Simulation summary

With r²SCAN, we obtain for MgYCu2Ga2 [P-3m1] (on the lattice of MgYIr2Ga2) a resistivity from phonons at 300 K (in the basal plane) of 18.92 μΩ cm, a resistivity from phonons at 300 K (along c) of 24.02 μΩ cm, an electron-phonon coupling constant λ of 0.540 and an electrons' mean free path at 300 K of 5.831 nm.
Calculations on Zr<sub>4</sub>CN<sub>3</sub> [I4/mmm] with r²SCAN yield a resistivity from phonons at 300 K (in the basal plane) of 12.70 μΩ cm, a resistivity from phonons at 300 K (along c) of 25.55 μΩ cm, an electron-phonon coupling constant λ of 0.593 and an electrons' mean free path at 300 K of 7.068 nm.
Calculations on HfPtAg2 [I4/mmm] (on the lattice of HfPtPd2) with r²SCAN yield a resistivity from phonons at 300 K (in the basal plane) of 14.27 μΩ cm, a resistivity from phonons at 300 K (along c) of 33.11 μΩ cm, an electron-phonon coupling constant λ of 0.294 and an electrons' mean free path at 300 K of 12.32 nm.
With r²SCAN, we obtain for TiGa<sub>2</sub>Al [I-4m2] (lattice fixed to that of ZrGa<sub>2</sub>Al) a resistivity from phonons at 300 K (in the basal plane) of 14.79 μΩ cm, a resistivity from phonons at 300 K (along c) of 17.90 μΩ cm, an electron-phonon coupling constant λ of 0.267 and an electrons' mean free path at 300 K of 10.16 nm.